First-principles data

At the rev-vdW-DF2 level, the band of the antisymmetric B-Cl stretch of Cl bonded to B (mixed with the skeletal bend at B bonded to two Cl and O; one mode per cell) at the reacting site after the step O-SiMe3* + BCl3 → O-BCl2* + SiMe3Cl (earlier: SiMe3(NMe2) binds at O-H and loses NMe2 as HNMe2) on α-cristobalite SiO2(101) with 4.9 single silanols per nm² (1.6 nm² cell) (remark: not checked against measurements; the product may have lower forms) shows an infrared band strength per cell for out-of-plane polarisation of 64 km/mol. At the DFT (PBEsol) level, the band of the bend of SiH bonded to three Si (the higher in wavenumber of 2 such; one mode per cell) beside the reacting site before the step SiH3CH3(g) → SiH2CH3* + H* (at two bonded surface atoms (bare Si and bare Si)) on otherwise H-saturated Si(110) surface (lateral cell size 1.3 nm²) (remark: not checked against measurements) shows an infrared band strength per cell for out-of-plane polarisation of 0.2 km/mol.